Computed values

formula	space group	system	functional	result	experiment
anti-K2NiF4-type Sr<sub>4</sub>Sb<sub>2</sub>O	-	-	r2SCAN+rVV10, without spin-orbit coupling, over all directions	CBM effective mass 0.26 mₑ	-
SiTeS	P-1	-	r2SCAN, without spin-orbit coupling, averaged at 300 K, over all directions	mean hole effective mass m<sub>h</sub>* 1.91 mₑ	-
Y5Si3	P63/mcm	(11-22) surface	DFT (r2SCAN)	surface energy per unit area 1.25 J m-2	-
Y6N5	C2/m	(021) surface	DFT (r2SCAN)	surface energy per unit area 1.51 J m-2	-
hexagonal AcRh<sub>6</sub>Sn<sub>4</sub>	P-6m2, #187	-	the Boltzmann equation for a metal (on r2SCAN's electron-phonon coupling, with PBEsol's spin-orbit correction)	electron λ<sub>mfp</sub> (300 K, r2SCAN, any SOC correction applied) 9.1 nm; ρ<sub>ph</sub>(300 K) 26.31 micro-ohm cm; 300 K resistivity of 8-nm-wide square nanowires from r2SCAN, corrected for spin-orbit interaction where applicable 51.7 micro-ohm cm; electron transport relaxation time τ<sub>tr</sub> at 300 K (Drude model, r2SCAN, incl. any SOC correction) 18.1 fs; resistivity anisotropy ρ<sub>max</sub>/ρ<sub>min</sub> (r2SCAN, with any spin-orbit correction) 1.19; minimum over directions of the phonon-limited resistivity ρ at 300 K (r2SCAN, with SOC correction if any) 24.90 micro-ohm cm	-
rhombohedral PtB	R-3m, #166	(10-17) face	r2SCAN+D4	surface energy per unit area 2.15 J m-2	-
monoclinic MgP<sub>4</sub>	P2<sub>1</sub>/c, #14	-	PBEsol, with HSE06's band energies	μ<sub>amb</sub> 143 cm²/(V s)	-
triclinic Ag<sub>4</sub>TeSe<sub>2</sub>	P1, #1	-	DFT (r2SCAN)	density 7.25 g cm⁻³; decomposition energy ΔE<sub>d</sub> (compound minus competing phases) 38 meV/atom; cohesion energy 2.76 eV atom⁻¹	-
Ag2HgGeSe4	I-42m	-	r2SCAN+rVV10	volume 26.2 A^3/atom	-
tetragonal Mg<sub>3</sub>VO<sub>4</sub>	I4/mmm, #139	(100) face	r2SCAN+U	surface energy per unit area 1.16 J m-2	-
orthorhombic NbWMo	Fmm2, #42	-	r2SCAN, with independent particles	k<sub>film</sub>(193 nm) 3.28; n<sub>film</sub>(193 nm) 1.16; layer thickness d (OD = 3, λ = 193 nm) 33 nm	-
monoclinic Ba<sub>2</sub>Ge<sub>3</sub>O<sub>8</sub>	C2/m, #12	-	DFT (r2SCAN)	density 5.76 g cm⁻³; decomposition energy ΔE<sub>d</sub> (compound minus competing phases) 114 meV/atom; cohesion energy 5.20 eV atom⁻¹	-
orthorhombic HoBr<sub>2</sub>F	Cmcm, #63	-	the Bethe-Salpeter equation for an X-ray absorption spectrum (on r2SCAN's bands)	BSE-calculated cross-section σ at the first peak of the fluorine K-edge NEXAFS spectrum 1.52 Mb	-
tetragonal Cd<sub>5</sub>TeS<sub>4</sub>	I-4, #82	-	hybrid DFT (HSE06)	theoretical smallest valence-to-conduction band separation at the same k-point 1.91 eV	CdS0.8Te0.2 (alloy, wurtzite, P63mc): optical gap 2.0 eV (film, direct allowed transition, optical transmission)
rhombohedral CdZnSeS	R3m, #160	-	strained cells' levels (r2SCAN, without spin-orbit coupling)	hole deformation potential 2.8 eV	-
ThRh2In2	Cmc21	(130) surface	r2SCAN+rVV10	workfunction 3.85 eV	-
stannite-type CuZn<sub>2</sub>InS<sub>4</sub>	-	-	hybrid DFT (HSE06)	theoretical smallest valence-to-conduction band separation at the same k-point 2.06 eV; theoretical energy gap including spin-orbit interaction 2.05 eV; density 4.38 g cm⁻³; decomposition energy ΔE<sub>d</sub> (compound minus competing phases) 3 meV/atom	-
tetragonal VZn	P4/mmm, #123	(001) face	DFT (r2SCAN)	surface energy per unit area 2.29 J m-2	-
rock salt BaPo	-	-	r2SCAN+rVV10	K<sub>0</sub> 29 GPa	-
Sc4Sb3Se	Cmmm	-	r2SCAN+rVV10	density 5.42 g cm⁻³; decomposition energy ΔE<sub>d</sub> (compound minus competing phases) 13 meV/atom; cohesion energy 4.80 eV atom⁻¹; total DOS at the Fermi energy 0.28 per eV per atom	-
Mg2CdS3	Cmc21	temperature: 600, bands: hse06, carriers: electrons, doping: 19	strained cells' levels (r2SCAN, without spin-orbit coupling)	electron DP constant 3.2 eV	-
monoclinic Li<sub>2</sub>Ga<sub>7</sub>	Cm, #8	-	DFT (r2SCAN)	optical dielectric constant 25.61; lowest optical phonon frequency at Γ 68 1/cm; ω<sub>max</sub>(Γ) with LO–TO splitting 382 1/cm	-
orthorhombic RbCu<sub>2</sub>TaSe<sub>4</sub>	Ama2, #40	-	DFT (r2SCAN)	ion-clamped dielectric constant (r²SCAN) 5.45	-
orthorhombic LiScVO<sub>4</sub>	Imma, #74	-	DFT (r2SCAN)	K<sub>0</sub> 121 GPa	-
GaC3NH12	R3m	(31-42) surface	r2SCAN+rVV10	surface energy per unit area 0.16 J m-2	-
β-iron(II) molybdate	-	-	r2SCAN+U with the gap of HSE06, with independent particles	k<sub>film</sub>(365 nm) 0.19; n<sub>film</sub>(365 nm) 2.27	-
tetragonal RbLaFe<sub>4</sub>As<sub>4</sub>	P4/mmm, #123	-	DFT (r2SCAN)	enthalpy of formation -0.56 eV atom⁻¹	-
tetragonal NbZn<sub>2</sub>Ga	P4/mmm, #123	-	DFT (r2SCAN)	enthalpy of formation -0.31 eV atom⁻¹	-
rhombohedral Sn<sub>5</sub>Te<sub>6</sub>	R-3m, #166	-	the Boltzmann equation for a metal (on r2SCAN's electron-phonon coupling, with PBEsol's spin-orbit correction)	electron λ<sub>mfp</sub> (300 K, r2SCAN, any SOC correction applied) 3.7 nm; phonon-limited electrical resistivity at 300 K (r2SCAN, including any spin-orbit correction) 112.74 micro-ohm cm; 300 K resistivity of 8-nm-wide square nanowires from r2SCAN, corrected for spin-orbit interaction where applicable 134.7 micro-ohm cm; Drude scattering time τ at 300 K 7.36 fs; resistivity anisotropy ρ<sub>max</sub>/ρ<sub>min</sub> (r2SCAN, with any spin-orbit correction) 1.59; minimum over directions of the phonon-limited resistivity ρ at 300 K (r2SCAN, with SOC correction if any) 98.80 micro-ohm cm	-
Mg3Au2In	Pmc21	-	DFT (r2SCAN)	intermediate-to-maximum principal plasma frequency ratio 0.86; solar absorptance of a flat surface 21 %; light transmittance τ<sub>v</sub> of a layer of thickness 200 nm under daylight illumination 0.00 %; −ε′/ε″ (555 nm) 1.00; reflectivity R(λ = 555 nm) 73 %; reflectance difference between polarizations at 555 nm 12 points	-
RhCu4	I4/m	-	DFT (r2SCAN)	λ⟨ω²⟩ 41.3 meV²; Allen-Dynes logarithmic average frequency ω<sub>ln</sub> (r2SCAN, any SOC correction included) 16.8 meV	-
orthorhombic Ba<sub>2</sub>LaMn<sub>3</sub>O<sub>7</sub>	Pmmm, #47	-	DFT (r2SCAN)	enthalpy of formation -2.67 eV atom⁻¹	-